We ran GGA-PBE on the (010) surface of WMo (Cmmm) (9.0 Å film) and found that its surface energy σ is 3.02 J/m2.
When B3C6PN2 (P1, #1) is calculated with r2SCAN meta-GGA, the formation enthalpy is 0.04 eV per atom.